Calculated properties

crystal  space group  case  method  result
Y₃LuSi₄  #8  -  r2SCAN+SOC  density of electronic states g(E) within roughly 0.4 eV on either side of the Fermi level 0.475 states/eV per atom; enthalpy of mixing ΔH_mix from the Cmcm end members YSi and LuSi 7.822 meV/atom
TiNbCN  I41md  Sb substituting for Nb, 1 in 8  GGA-PBEsol  density of electronic states g(E) within roughly 0.4 eV on either side of the Fermi level 0.337 states/eV per atom
CaNi₅Al₇  #44  neutral Ca antisite on the Al site (CaAl) (next to 5 Al, 2 Ca and 5 Ni), 26-atom cell  HSE03  density of electronic states g(E) within roughly 0.4 eV on either side of the Fermi level 0.369 states/eV per atom
CaPtGe  #44  substitutional Zn on the Pt site (ZnPt), 1 in 8  HISS  density of electronic states g(E) within roughly 0.4 eV on either side of the Fermi level 0.224 states/eV per atom
Ti₃TlC  #221  -  vdW-DF-cx  density of electronic states g(E) within roughly 0.4 eV on either side of the Fermi level 0.771 states/eV per atom; Hill shear modulus 89.05 GPa; Young's modulus E in the Hill approximation 224.4 GPa; second-order elastic constant C11 299.9 GPa; second-order elastic constant C12 83.72 GPa; second-order elastic constant C44 78.21 GPa
PdNiGe  #129  substitutional Cd on the Ge site (CdGe), 1 in 8  MS-B86bl  density of electronic states g(E) within roughly 0.4 eV on either side of the Fermi level 0.273 states/eV per atom
Ta₃TiC₃Si  #8  neutral vacancy on the C sublattice (VC) (next to 4 Ta and 1 Ti), 24-atom cell  r²SCAN  density of electronic states g(E) within roughly 0.4 eV on either side of the Fermi level 0.358 states/eV per atom
Y₂HfAs₃  #12  -  GGA-PBEsol  density of electronic states g(E) within roughly 0.4 eV on either side of the Fermi level 0.282 states/eV per atom
NiAgCu₂Al₆  #8  neutral Ag antisite on the Al site (AgAl) (site 3 of 6), 30-atom cell  HSE03  density of electronic states g(E) within roughly 0.4 eV on either side of the Fermi level 0.195 states/eV per atom
La₃Y₂Sn₃  #193  neutral Y self-interstitial (Yᵢ), 32-atom cell  HISS  density of electronic states g(E) within roughly 0.4 eV on either side of the Fermi level 0.672 states/eV per atom
Hf₄BC₃  #221  substitutional N on the B site (NB), 1 in 4  r²SCAN  density of electronic states g(E) within roughly 0.4 eV on either side of the Fermi level 0.202 states/eV per atom
MoCuAl₁₀  #2  neutral vacancy on the Al sublattice (VAl) (next to 9 Al and 3 Cu), 36-atom cell  GGA-PBEsol  density of electronic states g(E) within roughly 0.4 eV on either side of the Fermi level 0.475 states/eV per atom
VNbCSn  #164  -  HSE  density of electronic states g(E) within roughly 0.4 eV on either side of the Fermi level 0.390 states/eV per atom
Ca₂Pt₃AlGe₄  #115  neutral Ca self-interstitial (Caᵢ), 30-atom cell  GGA-PBEsol  density of electronic states g(E) within roughly 0.4 eV on either side of the Fermi level 0.360 states/eV per atom
HfW₃N₂  #99  -  vdW-DF  density of electronic states g(E) within roughly 0.4 eV on either side of the Fermi level 0.320 states/eV per atom
ZrTaSe₂Te₂  #164  -  HISS  density of electronic states g(E) within roughly 0.4 eV on either side of the Fermi level 0.313 states/eV per atom